Calculated properties

Compound  Space group  Theory  Result
Pt2Ni3Pb4  P3m1  MACE-MPA-0 (machine-learned potential)  polycrystalline shear modulus in the Voigt-Reuss-Hill approximation 32.96 GPa; E_Hill 88.57 GPa; C11 133.7 GPa; C12 81.53 GPa; C13 64.06 GPa; C33 162.3 GPa
TlPtF3  Pm-3m  MACE-MPA-0 (machine-learned potential)  polycrystalline shear modulus in the Voigt-Reuss-Hill approximation 15.74 GPa; E_Hill 44.30 GPa; C11 107.8 GPa; C12 65.17 GPa; C44 12.82 GPa; Poisson's ratio (Voigt–Reuss–Hill average) 0.407
WTa3Co7Cu  P3m1  PET-OMat-S (machine-learned potential)  polycrystalline shear modulus in the Voigt-Reuss-Hill approximation 87.33 GPa; E_Hill 231.2 GPa; C11 370.3 GPa; C12 141.8 GPa; C13 146.2 GPa; C33 359.9 GPa
NbPtPb  P-62m  PET-OMAD-S (machine-learned potential)  polycrystalline shear modulus in the Voigt-Reuss-Hill approximation 25.94 GPa; E_Hill 73.70 GPa; C11 206.2 GPa; C12 160.0 GPa; C13 135.4 GPa; C33 156.3 GPa
SnPdTe3Se  P3m1  PET-OMAD-S (machine-learned potential)  polycrystalline shear modulus in the Voigt-Reuss-Hill approximation 16.06 GPa; E_Hill 44.36 GPa; C11 96.69 GPa; C12 48.44 GPa; C13 51.21 GPa; C33 71.34 GPa
SrAuBiSe3  P21/m  PET-OMat-S (machine-learned potential)  polycrystalline shear modulus in the Voigt-Reuss-Hill approximation 14.87 GPa; E_Hill 39.44 GPa; Poisson's ratio (Voigt–Reuss–Hill average) 0.326; longitudinal wave speed c_L in a polycrystal 2.784 km s⁻¹; transverse elastic wave velocity in the polycrystal 1.413 km s⁻¹; Θ_D (elastic) 156.9 K
RbGaBiH  P3m1  DFT-r2SCAN  polycrystalline shear modulus in the Voigt-Reuss-Hill approximation 15.13 GPa; E_Hill 37.52 GPa; C11 62.31 GPa; C12 19.20 GPa; C13 11.45 GPa; C33 27.48 GPa
Co3CuNi4  P4/mmm  SevenNet-0 (machine-learned potential)  polycrystalline shear modulus in the Voigt-Reuss-Hill approximation 56.89 GPa; E_Hill 155.5 GPa; C11 307.6 GPa; C12 120.2 GPa; C13 166.6 GPa; C33 227.3 GPa